Calculated properties

Within r²SCAN, In2GaAs3 [C2/m, #12] (at 1 GPa) is found to have a density of states within about 0.4 eV of the Fermi energy of 0.288 states/eV per atom.
Pt10CdIn [Cmmm, #65] (-0.8% biaxial strain in the (001) plane) was studied in r²SCAN, where its density of states within about 0.4 eV of the Fermi energy equals 0.811 states/eV per atom, its strain energy per atom equals 1.375 meV atom⁻¹ and its ⟨σ_∥⟩ (tension positive) equals -1.700 GPa.
BaEu2Cu6Al3 [C2/m, #12] (+2.4% biaxial strain in the (010) plane) was studied in TM, where its density of states within about 0.4 eV of the Fermi energy equals 1.521 states/eV per atom, its spin polarization near the Fermi level equals 65.50 % and its maximum site-projected spin moment equals 6.461 Bohr magnetons.
Au9Zn2Cu [Cmmm, #65] was studied in BLYP, where its density of states within about 0.4 eV of the Fermi energy equals 0.280 states/eV per atom.
In2B4PSb5 [P3m1, #156] was studied in HSEsol, where its density of states within about 0.4 eV of the Fermi energy equals 0.271 states/eV per atom.
Within rev-vdW-DF2, TiPtTe4 [P-3m1, #164] is found to have a density of states within about 0.4 eV of the Fermi energy of 0.581 states/eV per atom.
Within OFR2, La2YNi9 [R-3m, #166] (+3.38% shear strain between [0001] and [1-100]) is found to have a density of states within about 0.4 eV of the Fermi energy of 0.982 states/eV per atom.
Within LDA+U, NiAgB2F8 [P-3m1] (remark: doubtful: the average over energy may be far from the value at the Fermi level itself, and can even change the other way) is found to have a density of states within about 0.4 eV of the Fermi energy of 0.313 states/eV per atom.
TaTiW2 [P4_2/mmc, #131] was studied in M11-L, where its density of states within about 0.4 eV of the Fermi energy equals 1.178 states/eV per atom.
Sr2HfAsO6 [P2_1/c, #14] was studied in r²SCAN, where its density of states within about 0.4 eV of the Fermi energy equals 0.181 states/eV per atom.
TaTi3V6W2 [R3m, #160] was studied in r²SCAN, where its density of states within about 0.4 eV of the Fermi energy equals 1.513 states/eV per atom.
Ca2Ag2Ni7Au [Pm, #6] was studied in optB86b-vdW, where its density of states within about 0.4 eV of the Fermi energy equals 1.062 states/eV per atom.
UPdSb2 [P4/nmm] was studied in HSE12s, where its density of states within about 0.4 eV of the Fermi energy equals 0.364 states/eV per atom and its maximum site-projected spin moment equals 1.986 Bohr magnetons.
Au9CuAg2 [Cmmm, #65] was studied in r2SCAN+rVV10, where its density of states within about 0.4 eV of the Fermi energy equals 0.262 states/eV per atom.
Within r2SCAN+D3(BJ), W3ReS8 [P-6m2] (+1.5% biaxial strain in the (0001) plane) is found to have a density of states within about 0.4 eV of the Fermi energy of 0.284 states/eV per atom, a strain energy per atom of 5.403 meV atom⁻¹ and a ⟨σ_∥⟩ (tension positive) of 3.394 GPa.
CrRu2MgZn [Pmmn, #59] (+0.75% biaxial strain in the (100) plane) was studied in r2SCAN+SOC, where its density of states within about 0.4 eV of the Fermi energy equals 0.688 states/eV per atom.